Formula	Case	Functional	Minimum C-Rh distance [Å]	Bader charge of the C solute [e]	Solute-induced expansion normal to the boundary (relative to the clean boundary) [Å]
C at the Σ5 (001) twist grain boundary in fcc Rh	interstitial, 1.38 solute atoms per nm²	r²SCAN	1.98	-0.57	0.06